{"compound": "Cs2HBr", "space_group": "#166", "method": "HSE06", "calculated minimum direct band gap [eV]": 4.21}